First-principles data

Task: estimate the r²SCAN+rVV10 result for C₁₀H₉O₃N₂Cl·H₂O (space group P1).
Answer: calculated electronic band gap 3.0 eV

Q: What does HSE06 hybrid DFT give for thorium osmium bromide (Th₂OsBr₂) (space group R3̄m)?
A: The calculated electronic band gap is 0.0 eV.

Q: What does HSE06 hybrid DFT give for Nb2Co2AlBi (space group I-42d)?
A: The calculated electronic band gap is 1.3 eV.

Q: What does r2SCAN meta-GGA give for the Mg-Co-Al compound MgCo₂Al₉ (space group P6/mmm)?
A: The calculated electronic band gap is 0.0 eV.